With MACE-MPA-0 (machine-learned potential), we obtain for GaInNAs (space group P3m1, no. 156) an elastic constant C44 of 24.32 GPa. Calculations on Cd4P6ICl (space group C2) (+1.6% biaxial strain in the (010) plane, other dimensions held) with CHGNet 0.3.0 (machine-learned potential) yield an elastic strain energy of 2.120 meV atom⁻¹ and a mean in-plane normal stress in the tension-positive convention of 0.842 GPa. Calculations on VMnFe4 intermetallic (space group P-6m2, no. 187) (under biaxial strain of +1.5% in the (0001) plane) with MACE-MPA-0 (machine-learned potential) yield an atomic volume of 12 Å3/atom. Calculations on wurtzite MgSe (space group P63mc) (+4.5% biaxial strain in the (11-20) plane) with MACE-MPA-0 (machine-learned potential) yield an elastic strain energy of 26.00 meV atom⁻¹ and a mean in-plane normal stress in the tension-positive convention of 3.413 GPa. With PBE+D3(BJ), we obtain for Ag2Ga (space group P-62m) (at 1.5 GPa) (remark: doubtful) a N(E_F) of 0.344 states/eV per atom. Calculations on ZrHfGe2O8 (space group P-4m2, no. 115) (lattice parameters set to HfZrTi2O8 values) with DFT (PBE) yield a computed energy gap of 2.9 eV. Calculations on Hg2Cd2Cl3I5 (space group Pmm2, no. 25) with PBE+D3(BJ) yield an atomic volume of 35 Å3/atom. Calculations on a sheet of Pb2SSe (+1% biaxial strain in its plane) with HSE06@PBE yield a computed energy gap of 1.8 eV. With LAK, we obtain for ZrHf2C2N (space group P-3m1, no. 164) (remark: doubtful: it includes the strain energy of another functional's geometry) a formation enthalpy of -1.4 eV/atom. Calculations on Sr2NbVO7 (space group Cmc21) with PBE+U yield a computed gap between occupied and unoccupied bands at the sampled k-points (may overestimate the band gap, reported as 0 below 0.1 eV) of 2.01 eV. Calculations on barium tungsten oxide (BaWO3) (space group Pm-3m, no. 221) with HSE06 hybrid DFT yield a computed energy gap of 0.0 eV. With DFT-LDA, we obtain for Pd2Ni3 intermetallic (space group Immm, no. 71) (spin-polarized, FM) a N(E) within ~0.4 eV of E_F of 1.620 states/eV per atom, an electron spin polarization in an energy window around E_F of -56.89 % and a maximum atom-resolved spin moment of 0.733 μB. With PET-OMat-S (machine-learned potential), we obtain for zinc titanium hydride (ZnTiH6) (space group R-3m, no. 166) (at 20 GPa) (remark: doubtful: it relaxed to a cell whose proportions differ from the given one's by over 8%) an atomic volume of 5 Å3/atom. With DFT (PBEsol), we obtain for Zn3GeO4 (space group Cm) (at 4 GPa) a b of 5.370 Å, a unit-cell parameter c of 6.756 Å, a ρ of 5.669 g/cc and a ΔV/V_0 of -4.261 %. With TPSS, we obtain for Sr2MgWO6 (space group Fm-3m) (remark: doubtful: it includes the strain energy of another functional's geometry) a total-energy difference E − E_P4/mbm of -174.7 meV atom⁻¹. With DFT (PBE), we obtain for Ag (space group Fm-3m, no. 225) a B_0 of 88 GPa. In experiments on it, the bulk modulus is 100 GPa (fcc).